DFT results

Crystal	System	Method	Remark	Highest filled level relative to the polar Pca21 film's (aligned at the anions) [eV]	Lowest empty level relative to the polar Pca21 film's (aligned at the anions) [eV]
P21/c HfO2 with 12.5% of the cations replaced by Ti	clamped to the polar phase's (111) plane at -2% biaxial strain, in its own lowest orientation, one quasi-random Hf28Ti4O64 cell	HSE06 on r²SCAN+rVV10 geometries	not checked against measurements; the monoclinic phase is strongly distorted	-0.15	-0.02